Relaxed structures from a DFT study of these cases:
- Ag in place of one N atom in the top plane of the TiN(100) surface
- Ag in place of one N atom 2.1 Å below the TiN(100) surface
- Ag in place of one N atom 4.3 Å below the TiN(100) surface

They can include metastable forms, forms that only their symmetry keeps from distorting, and reference structures, such as a clean host or a free molecule. Many lattices were held, and may come from another functional. Learned potentials proposed many of the starting structures, and made any amorphous part.

A slab (1 Ag, 47 N and 48 Ti atoms), relaxed in rev-vdW-DF2 with the first 32 atoms held:
96
Lattice="8.4645 0 0 0 8.4645 0 0 0 24.1" pbc="T T F"
N 0 0 5.5
Ti 2.116 0 5.5
N 4.232 0 5.5
Ti 6.348 0 5.5
Ti 0 2.116 5.5
N 2.116 2.116 5.5
Ti 4.232 2.116 5.5
N 6.348 2.116 5.5
N 0 4.232 5.5
Ti 2.116 4.232 5.5
N 4.232 4.232 5.5
Ti 6.348 4.232 5.5
Ti 0 6.348 5.5
N 2.116 6.348 5.5
Ti 4.232 6.348 5.5
N 6.348 6.348 5.5
Ti 0 0 7.616
N 2.116 0 7.616
Ti 4.232 0 7.616
N 6.348 0 7.616
N 0 2.116 7.616
Ti 2.116 2.116 7.616
N 4.232 2.116 7.616
Ti 6.348 2.116 7.616
Ti 0 4.232 7.616
N 2.116 4.232 7.616
Ti 4.232 4.232 7.616
N 6.348 4.232 7.616
N 0 6.348 7.616
Ti 2.116 6.348 7.616
N 4.232 6.348 7.616
Ti 6.348 6.348 7.616
N 0 0 9.735
Ti 2.115 -0.001 9.72
N 4.232 0 9.736
Ti 6.349 -0.001 9.72
Ti 0 2.116 9.719
N 2.116 2.116 9.736
Ti 4.232 2.116 9.72
N 6.348 2.116 9.736
N 0 4.232 9.735
Ti 2.115 4.233 9.72
N 4.232 4.232 9.736
Ti 6.349 4.233 9.72
Ti 0 6.349 9.732
N 2.116 6.348 9.735
Ti 4.232 6.348 9.719
N 6.349 6.348 9.735
N 2.117 0.001 11.817
N 6.347 0.001 11.817
N 0 2.116 11.814
N 4.232 2.116 11.802
N 2.118 4.231 11.817
N 6.347 4.231 11.817
N 0 6.348 11.826
N 4.232 6.348 11.814
Ti 0 0.005 11.864
Ti 4.232 0.014 11.861
Ti 2.13 2.116 11.861
Ti 6.334 2.116 11.861
Ti 0 4.228 11.864
Ti 4.232 4.218 11.861
Ti 2.121 6.348 11.864
Ti 6.344 6.348 11.864
Ti 0 2.116 13.894
Ti 4.232 2.116 13.886
Ti 2.082 4.267 13.925
Ti 6.383 4.266 13.925
Ti 0 6.348 13.865
Ti 4.232 6.348 13.894
Ti 2.082 8.43 13.925
Ti 6.383 8.43 13.925
N 0 0.003 13.984
N 4.233 0.006 13.962
N 2.123 2.116 13.962
N 6.342 2.116 13.962
N 0 4.23 13.984
N 4.233 4.226 13.962
N 2.119 6.348 13.984
N 6.346 6.348 13.984
Ti 4.233 0.039 15.932
Ti 2.155 2.116 15.932
Ti 6.31 2.116 15.932
Ti 4.233 4.193 15.932
Ti 0 0.13 15.98
Ti 0 4.102 15.98
Ti 2.247 6.348 15.98
Ti 6.218 6.349 15.98
N 0 2.116 16.103
N 4.233 2.116 16.112
N 2.11 4.239 16.113
N 6.356 4.239 16.113
N 4.233 6.348 16.103
N 2.11 8.458 16.112
N 6.356 8.458 16.112
Ag 0.001 6.348 17.755

A slab (1 Ag, 47 N and 48 Ti atoms), relaxed in rev-vdW-DF2 with the first 32 atoms held:
96
Lattice="8.4645 0 0 0 8.4645 0 0 0 24.1" pbc="T T F"
N 0 0 5.5
Ti 2.116 0 5.5
N 4.232 0 5.5
Ti 6.348 0 5.5
Ti 0 2.116 5.5
N 2.116 2.116 5.5
Ti 4.232 2.116 5.5
N 6.348 2.116 5.5
N 0 4.232 5.5
Ti 2.116 4.232 5.5
N 4.232 4.232 5.5
Ti 6.348 4.232 5.5
Ti 0 6.348 5.5
N 2.116 6.348 5.5
Ti 4.232 6.348 5.5
N 6.348 6.348 5.5
Ti 0 0 7.616
N 2.116 0 7.616
Ti 4.232 0 7.616
N 6.348 0 7.616
N 0 2.116 7.616
Ti 2.116 2.116 7.616
N 4.232 2.116 7.616
Ti 6.348 2.116 7.616
Ti 0 4.232 7.616
N 2.116 4.232 7.616
Ti 4.232 4.232 7.616
N 6.348 4.232 7.616
N 0 6.348 7.616
Ti 2.116 6.348 7.616
N 4.232 6.348 7.616
Ti 6.348 6.348 7.616
N 4.234 0.001 9.742
Ti 6.348 0.011 9.721
N 8.463 0.001 9.742
N 2.116 2.116 9.732
Ti 4.243 2.116 9.721
N 6.348 2.116 9.743
Ti 8.454 2.116 9.721
Ti 2.116 4.238 9.749
N 4.234 4.231 9.742
Ti 6.348 4.221 9.721
N 8.463 4.231 9.742
Ti 0.006 6.348 9.749
N 2.116 6.348 9.699
Ti 4.226 6.348 9.749
N 6.348 6.348 9.732
Ti 2.116 8.459 9.749
Ti 2.116 6.348 11.735
N 2.116 0.001 11.838
N 6.348 0.006 11.825
Ti 2.116 2.116 11.827
N 4.238 2.116 11.825
N 8.458 2.116 11.825
N 2.116 4.232 11.838
N 6.348 4.226 11.825
N -0.001 6.349 11.838
N 4.233 6.349 11.838
Ti 6.348 6.348 11.827
Ti 6.348 2.116 11.875
Ti 0.005 4.238 11.879
Ti 4.227 4.238 11.879
Ti 0.006 8.459 11.879
Ti 4.226 8.459 11.879
Ti 2.116 0.198 13.879
Ti 2.116 4.034 13.879
Ti 4.431 6.349 13.879
Ti 8.267 6.349 13.879
N 0.001 -0.001 14.004
Ti 6.348 0.01 13.956
N 2.116 2.116 14.007
Ti 4.241 2.116 13.956
N 6.348 2.116 13.998
Ti 8.455 2.116 13.956
N 0.001 4.233 14.004
N 4.231 4.233 14.003
Ti 6.348 4.223 13.956
N 6.349 6.349 14.007
N 4.231 8.464 14.003
Ag 2.117 6.348 14.527
Ti 2.116 2.116 16.041
Ti 6.347 2.116 15.986
Ti 0.032 4.264 16.008
Ti 4.199 4.265 16.007
Ti 6.349 6.348 16.041
Ti 0.031 8.433 16.008
Ti 4.2 8.432 16.007
N 6.348 0.011 16.137
N 4.242 2.116 16.137
N 8.453 2.116 16.137
N 6.348 4.221 16.137
N 2.115 0.011 16.336
N 2.115 4.221 16.337
N 4.243 6.349 16.336
N 8.453 6.349 16.338
Ti 2.112 6.349 16.853

A slab (1 Ag, 47 N and 48 Ti atoms), relaxed in rev-vdW-DF2 with the first 32 atoms held:
96
Lattice="8.4645 0 0 0 8.4645 0 0 0 24.1" pbc="T T F"
N 0 0 5.5
Ti 2.116 0 5.5
N 4.232 0 5.5
Ti 6.348 0 5.5
Ti 0 2.116 5.5
N 2.116 2.116 5.5
Ti 4.232 2.116 5.5
N 6.348 2.116 5.5
N 0 4.232 5.5
Ti 2.116 4.232 5.5
N 4.232 4.232 5.5
Ti 6.348 4.232 5.5
Ti 0 6.348 5.5
N 2.116 6.348 5.5
Ti 4.232 6.348 5.5
N 6.348 6.348 5.5
Ti 0 0 7.616
N 2.116 0 7.616
Ti 4.232 0 7.616
N 6.348 0 7.616
N 0 2.116 7.616
Ti 2.116 2.116 7.616
N 4.232 2.116 7.616
Ti 6.348 2.116 7.616
Ti 0 4.232 7.616
N 2.116 4.232 7.616
Ti 4.232 4.232 7.616
N 6.348 4.232 7.616
N 0 6.348 7.616
Ti 2.116 6.348 7.616
N 4.232 6.348 7.616
Ti 6.348 6.348 7.616
Ti 4.232 2.116 9.532
Ti 0.001 2.117 9.702
Ti 0 6.349 9.724
Ti 4.233 6.349 9.702
Ti 2.12 0.004 9.754
Ti 6.346 0.004 9.754
N 2.113 2.117 9.755
N 6.352 2.117 9.756
N 0.001 4.234 9.763
Ti 2.12 4.23 9.754
N 4.233 4.236 9.756
Ti 6.346 4.229 9.754
N 2.115 6.349 9.764
N 6.35 6.349 9.763
N 0.001 8.464 9.764
N 4.233 8.462 9.755
N 0.002 2.117 11.862
Ti 1.879 2.118 11.92
Ag 4.234 2.118 11.939
Ti 6.589 2.117 11.921
N 2.113 4.238 11.877
N 6.354 4.238 11.877
Ti 0.001 4.271 11.916
Ti 4.233 4.473 11.922
N 0.001 6.349 11.857
Ti 2.079 6.35 11.916
N 4.233 6.35 11.862
Ti 6.387 6.349 11.916
Ti 4.234 8.227 11.92
Ti 0.001 8.427 11.916
N 2.113 8.461 11.877
N 6.354 8.461 11.877
Ti 2.151 0.035 13.989
Ti 6.316 0.035 13.989
N 0.001 4.24 14.044
Ti 2.151 4.2 13.989
Ti 6.316 4.2 13.989
Ti 0.002 6.35 13.995
N 6.357 6.35 14.044
N 2.111 6.35 14.044
N 0.002 8.459 14.044
Ti 0.002 2.117 14.063
N 2.109 2.118 14.072
N 6.359 2.118 14.072
N 4.234 4.243 14.072
Ti 4.233 6.35 14.063
N 4.234 8.458 14.072
Ti 4.235 2.119 14.341
Ti 0.002 4.263 16.022
Ti 2.088 6.35 16.022
Ti 6.379 6.35 16.022
Ti 0.002 8.437 16.022
Ti 2.092 2.118 16.091
Ti 6.376 2.118 16.091
Ti 4.234 4.259 16.091
Ti 4.234 8.441 16.091
N 0.002 2.118 16.208
N 2.108 4.244 16.21
N 6.36 4.244 16.21
N 0.002 6.35 16.19
N 4.234 6.35 16.208
N 2.108 8.456 16.21
N 6.36 8.456 16.21
N 4.234 2.118 16.374
